First-principles data

## TlGaSSe, neutral S-on-Se antisite in a sheet, 36-atom cell
PBE results
thickness t measured between outermost atomic centres: 5.127 Å
average outward relaxation of the first-neighbor shell around the defect: -0.001 Å
maximum host-atom displacement Δr_max: 0.018 Å

## PbSiCTe, V_Pb^0 center in a sheet, cell size N_atoms = 36
PBEsol results
thickness t measured between outermost atomic centres: 4.247 Å
average outward relaxation of the first-neighbor shell around the defect: 0.319 Å
maximum host-atom displacement Δr_max: 0.329 Å

## HfSSe, S_Se^0 center in a sheet, cell size N_atoms = 36
r2SCAN results
thickness t measured between outermost atomic centres: 3.214 Å
average outward relaxation of the first-neighbor shell around the defect: -0.010 Å
maximum host-atom displacement Δr_max: 0.027 Å

## antimony(III) telluride (Sb2Te3), Bi_Te center (6-fold site) in a sheet, doped with 4.76% bismuth, biaxially strained in-plane by -0.5%
LDA results
thickness t measured between outermost atomic centres: 7.372 Å
average distance from the dopant site to its 6 nearest neighbors: 3.104 Å
relative change in area per atom: 0.000 %

## strontium hydride (SrH2), (001) film, about 14 Å thick, with chlorine in place of the outermost hydrogen
PBEsol results
thickness t measured between outermost atomic centres: 14.46 Å
shortest interatomic distance between a substituted site and the remainder of the film: 2.797 Å

## WTaSe4, Sb_Ta center in a sheet, dopant: Sb, 25%
PBE results
thickness t measured between outermost atomic centres: 3.524 Å
average distance from the dopant site to its 6 nearest neighbors: 2.752 Å
relative change in area per atom: 2.202 %

## nickel gallium sulfide (NiGa2S4), V_Ni^0 center in a sheet, cell size N_atoms = 28
PBE results
thickness t measured between outermost atomic centres: 9.119 Å
average outward relaxation of the first-neighbor shell around the defect: 0.012 Å
maximum host-atom displacement Δr_max: 0.092 Å

## Sn2TiS6, Hf_Sn center in a sheet, substitution level 1/6
PBE results
remark: doubtful: the cells may differ in a second way, such as a distortion that only some of them made, so their differences needn't come from the stated change
thickness t measured between outermost atomic centres: 3.122 Å

## BiSbTe3, neutral Te-on-Bi antisite in a sheet, 20-atom cell
PBE results
thickness t measured between outermost atomic centres: 7.543 Å
average outward relaxation of the first-neighbor shell around the defect: 0.037 Å
maximum host-atom displacement Δr_max: 0.457 Å

## Sc2SeTe2, Te_Se^0 center in a sheet, cell size N_atoms = 35
PBE results
thickness t measured between outermost atomic centres: 6.767 Å
average outward relaxation of the first-neighbor shell around the defect: 0.103 Å
maximum host-atom displacement Δr_max: 0.104 Å

## MoNbS4, Bi_Mo center in a sheet, doped with 16.7% bismuth, biaxially strained in-plane by -1%
PBE results
thickness t measured between outermost atomic centres: 3.290 Å
average distance from the dopant site to its 6 nearest neighbors: 2.694 Å
relative change in area per atom: 0.000 %

## orthorhombic CoPI (Pca21, #29), sheet, 2 layers thick
rev-vdW-DF2 results
thickness t measured between outermost atomic centres: 14.16 Å

## Bi3SbSe6, Bi_Se^0 center (site 6 of 6) in a sheet, cell size N_atoms = 20
LDA results
thickness t measured between outermost atomic centres: 7.330 Å
average outward relaxation of the first-neighbor shell around the defect: -0.039 Å
maximum host-atom displacement Δr_max: 0.107 Å

## cobalt(II) chloride (CoCl2), Co_Cl^0 center in a sheet, cell size N_atoms = 36
PBE results
thickness t measured between outermost atomic centres: 2.729 Å
average outward relaxation of the first-neighbor shell around the defect: -0.064 Å
maximum host-atom displacement Δr_max: 0.120 Å

## hafnium trisulfide (HfS3), As_S center (4-fold site) in a sheet, dopant: As, 4.17%
PBEsol results
thickness t measured between outermost atomic centres: 5.956 Å
average distance from the dopant site to its 4 nearest neighbors: 2.724 Å
relative change in area per atom: -0.103 %

## bismuth(III) selenide (Bi2Se3), Cl_Se center (6-fold site) in a sheet, doped with 4.76% chlorine, biaxially strained in-plane by +1%
PBE results
thickness t measured between outermost atomic centres: 6.988 Å
average distance from the dopant site to its 6 nearest neighbors: 3.206 Å
relative change in area per atom: 0.000 %